Task: estimate the HSE06+SOC result for the C-doped a-Ti0.33(Si,Ge)0.67/Si0.5Ge0.5 contact (sample 1, dopant on Ge site 3 in plane 2, with 1 Ge and 3 Si neighbors).
Answer: segregation energy relative to the bulk -0.04 eV and ΔSBH for electrons 0.051 eV

Q: What does r²SCAN give for substitutional B on Si site 2 of plane 3, with 4 Si nearest neighbors, in sample 10 of an amorphous Ti0.50Si0.50 contact to Si?
A: The volume expansion caused by the dopant is -9.72 Å³, the residual energy E_res after removing the dopant is 0.00066 eV and the absolute value of the volume change that persists after the dopant is removed is 0.072 Å³.

Q: What does a tunnelling model on HSE06+SOC give for Ga for Si in plane 2 (site 6, with 2 Ti and 4 Si as neighbours) at a contact of amorphous Ti0.50Si0.50 on Si, wide sample 3?
A: The log10 of the specific contact resistivity in Ω·cm² is -8.19.

Q: What does BEEF-vdW (Quantum ESPRESSO) give for O/Sc/Sc/Hf(0001)?
A: The oxygen adsorption energy (θ = 1/4 ML) is -6.05 eV.

Q: What does HSE06 (CP2K, on relaxed structures, auxiliary basis: admm-tz2p) give for As diffusion via Ge(Si³⁺ site)→NH(O site)→Si⁴⁺ in Si(111)/SiO2 interface model A (across 33, ∠Si–O–Si = 149°) at a strain of -2.5%?
A: The net energy change on hopping is 1.14 eV.

Task: estimate the the mean of r2SCAN and BEEF-vdW result for O/Tc/Mo/Tc(0001) at +7.5% strain.
Answer: oxygen adsorption energy (θ = 1/4 ML) -4.04 eV, O–surface stretching frequency at 1/4 ML 440 1/cm and surface–subsurface layer swap energy with adsorbed O -0.21 eV/atom

Q: What does r2SCAN (CP2K, relaxed, arrangements: 3) give for the Ge jump along the O-Si⁴⁺-O unit around site 28 (Si-O-Si bond angles of 158° and 135°) in model D of the Si(110)-SiO2 interface?
A: The net energy change on hopping is -0.720 eV.

Task: estimate the r²SCAN result for the Σ17(410) Cu GB with C_i at site 2 and C_Cu at the loose site.
Answer: per-defect segregation energy -1.21 eV, grain boundary energy -0.49 J m-2 and excess volume ΔV/A 1.07 Å

Task: estimate the HSE06 (our DFT code) result for oxygen on Ni(111) at +1.5% strain.
Answer: oxygen adsorption energy (θ = 1/4 ML) -2.39 eV and ΔΦ at 1/4 ML 1.52 eV

Task: estimate the BEEF-vdW (Quantum ESPRESSO, free layers: 2, k points: 12, layers: 4) result for O/Pt(111) at -1% strain.
Answer: oxygen adsorption energy (θ = 1/4 ML) -0.89 eV

Task: estimate the r2SCAN (our DFT code, on a learned potential's structure, grain ang: 16, mesh ang: 32, relaxed ang: 10) result for a Σ19(116) grain boundary in W with B in hole 2.
Answer: per-defect segregation energy -3.87 eV and grain boundary energy 0.79 J m-2

Q: What does r2SCAN (our DFT code, on VASP's structure) give for substitutional Se on Si site 1 of plane 1, with 4 Si nearest neighbors, in sample 3 of an amorphous Ni0.50Si0.50 contact to Si?
A: The segregation energy relative to the bulk is -1.54 eV and the ΔSBH for electrons is -0.643 eV.